Simulation summary

crystal  symmetry  case  theory  result
Sn2Si9C  P3m1  neutral Sn vacancy (next to 4 Si), 36-atom cell  HSE06  density of states within about 0.4 eV of the Fermi level 0.121 states/eV per atom
YZr3N4  Pm-3m  -  LDA  density of states within about 0.4 eV of the Fermi level 0.298 states/eV per atom
NiAs-type AlAs  -  Al-site B, 1 out of 18  BEEF-vdW  density of states within about 0.4 eV of the Fermi level 0.230 states/eV per atom
Y2RuCoSi2  P-4m2  -  r2SCAN+rVV10  density of states within about 0.4 eV of the Fermi level 0.518 states/eV per atom
Hf2GeSb  R3m  neutral Ge vacancy, 28-atom cell  HSE06  density of states within about 0.4 eV of the Fermi level 0.402 states/eV per atom
NbMo2RuN4  P3m1  neutral Ru antisite on the Mo site (site 2 of 2), supercell size: 32 atoms  GGA-PBEsol  density of states within about 0.4 eV of the Fermi level 0.540 states/eV per atom
ordered Pt3Ge1.5Si0.5  C2/m  neutral Ge antisite on the Pt site (next to 3 Ge, 5 Pt and 2 Si), supercell size: 30 atoms  optB88-vdW  density of states within about 0.4 eV of the Fermi level 0.348 states/eV per atom
Au2Zn2Al  P2/c  Al-site Si, 1 out of 6  HSE06  density of states within about 0.4 eV of the Fermi level 0.250 states/eV per atom
Sc3FeRu2Si3  Amm2  -  r²SCAN  density of states within about 0.4 eV of the Fermi level 0.425 states/eV per atom; spin polarisation near the Fermi level -22.56 %; largest spin moment on one atom 1.402 μB
WRuNi2  P4/mmm  neutral W vacancy, supercell size: 32 atoms  GGA-PBEsol  density of states within about 0.4 eV of the Fermi level 0.888 states/eV per atom
MgNi2Te3  P6_322  -  LDA  density of states within about 0.4 eV of the Fermi level 0.586 states/eV per atom
ZrNbCu2Si4  P4mm  Zr-site Sc, 1 out of 4  HSE06  density of states within about 0.4 eV of the Fermi level 0.187 states/eV per atom
YPt2Pd  P4/mmm  neutral Pd self-interstitial, supercell size: 32 atoms  r2SCAN+SOC  density of states within about 0.4 eV of the Fermi level 0.523 states/eV per atom
Y2PdAg  Fm-3m  Pb substituting for Ag, 12.5% Pb  HSE06  density of states within about 0.4 eV of the Fermi level 0.532 states/eV per atom
Ti4O5  I4/m  Ti-site Ta, with 25% tantalum  v2-sregTM  density of states within about 0.4 eV of the Fermi level 0.416 states/eV per atom
Nb3WV2C6  Pm  Nb-site Ta (site 3 of 3), 1 out of 6  r²SCAN  density of states within about 0.4 eV of the Fermi level 0.421 states/eV per atom